Computed values

Within HSE06, a neutral Si-on-Al antisite defect in a sheet of AlPSiS (supercell size: 48 atoms, reference: pure elements) (remark: doubtful: it includes the strain energy of another functional's geometry) is found to have a formation energy of 2.95 eV. A neutral Ag-on-Cu antisite defect (site 2 of 2) in tetragonal BiCu2AgF8 (space group I-4, #82) (supercell size: 24 atoms, reference: pure elements) was studied in MS1 (remark: doubtful: it includes the strain energy of another functional's geometry), where its formation energy equals 2.42 eV.